Sc₅C₃N (P6₃mc, no. 186), +1.5% shear, axes [0001] and [11̄00] by MACE-MPA-0 (machine-learned potential) (remark: without LO-TO splitting) => highest zone-center phonon frequency 575 cm-1
Fe₃As₂ (P3̄m1, no. 164), keeping the Ru₃As₂ lattice by DFT (PBEsol) (remark: doubtful; without LO-TO splitting) => highest zone-center phonon frequency 274 cm-1